Computed values

When a titanium-for-iodine substitution (site 2 of 2) in a sheet of LiInI4O12 (1/8 substitution) is calculated with HISS (remark: doubtful), the ionization energy is 8.3 eV.